Calculated properties

1. CaZn$_4$Cu (space group #65): PBEsol avg. distance from Zn to its 6 NNs 2.579 Å
2. MgZnSnO$_4$ (space group #26): PBE avg. distance from Zn to its 6 NNs 2.342 Å
3. MgZnH$_4$Se$_2$O$_{10}$ (space group #2): PBE avg. distance from Zn to its 6 NNs 2.144 Å
4. Mg$_3$ZnCdO$_5$ (space group #10): PBE avg. distance from Zn to its 6 NNs 2.226 Å, avg. distance from Cd to its 6 NNs 2.302 Å
5. Mg9ZnCd2O12 (space group C2/m): PBE avg. distance from Zn to its 6 NNs 2.234 Å, avg. distance from Cd to its 6 NNs 2.322 Å